First-principles data

formula & symmetry & theory & mean density of states in a window of roughly ±0.2 eV centred on E$_F$ [states/eV per atom] & average band velocity magnitude at E$_F$ [10⁵ m/s] & spin polarisation in the vicinity of the Fermi level [%] & largest local spin magnetic moment μ$_{spin}$ [μB] \\
\hline
MnAuNiIn & F$\bar{4}$3m & DFT (PBE) & 0.566 & 5.838 & -29.38 & 3.720 \\